First-principles data

1. Ru3CoNiAl5 (P4mm): PET-OMat-S (machine-learned potential) bulk modulus 178 GPa
2. SrNiGa6 (P4/mmm): DFT (PBEsol) bulk modulus 75 GPa
3. CaLaIrAu (Amm2): PET-OMat-S (machine-learned potential) bulk modulus 68 GPa
4. Sc5Ag4In (P4/mmm): SevenNet-l3i5 (machine-learned potential) bulk modulus 68 GPa
5. RbKZnTe (F-43m): PET-MAD-S 1.6 (machine-learned potential) bulk modulus 16 GPa
6. KIrTe2 (P-3m1): HSE06 hybrid DFT bulk modulus 51 GPa
7. RhGa2Al6 (P-62m): DFT (PBEsol) bulk modulus 91 GPa
8. L12 TiIr3, at 2 GPa: BEEF-vdW bulk modulus 293 GPa
9. NiPt5Cu4 (P4/mmm): r2SCAN meta-GGA bulk modulus 218 GPa
10. Pt2Cu4Al9 (P-3m1): EAM (force field) (remark: doubtful: it relaxed to a cell whose proportions differ from the given one's by over 8%) bulk modulus 87 GPa
11. L12 Ni3Pt (Pm-3m): SevenNet-l3i5 (machine-learned potential) bulk modulus 212 GPa
12. LiYbTe2 (R-3m): HSE06 hybrid DFT bulk modulus 38 GPa
13. BaIrGa2 (Cmcm): SevenNet-0 (machine-learned potential) (remark: doubtful: it relaxed to a cell whose proportions differ from the given one's by over 8%) bulk modulus 62 GPa
14. Ti6MoFe (I4/mmm): PET-OMat-S (machine-learned potential) bulk modulus 123 GPa
15. Ba2AuP (R3m): N12 bulk modulus 26 GPa
16. CaPt6B2 (P6/mmm): PET-OMAD-S (machine-learned potential) bulk modulus 176 GPa
17. Hf2Cu2PbSiAs2 (P-4m2): PET-OMat-S (machine-learned potential) bulk modulus 118 GPa
18. K3RbMgP2 (R3m): PET-MAD-S 1.6 (machine-learned potential) bulk modulus 17 GPa
19. CaZn2O3 (Immm): HSEsol bulk modulus 146 GPa
20. LaLu2O4 (Cmcm): r2SCAN meta-GGA bulk modulus 157 GPa
21. HfMo3W2N6 (P3m1): MACE-MPA-0 (machine-learned potential) bulk modulus 369 GPa
22. Sc3HfAg4 (I4/mmm), I4/mmm order with 50% unlike pairs: PET-OMat-S (machine-learned potential) bulk modulus 85 GPa
23. AlB2-type titanium diboride (P6/mmm): DFT (PBEsol) bulk modulus 265 GPa; vs expt.: bulk modulus 240 GPa (hexagonal, from single-crystal elastic constants)
24. PtZn (Pmmn), on the lattice of PtAg: DFT (PBEsol) bulk modulus 108 GPa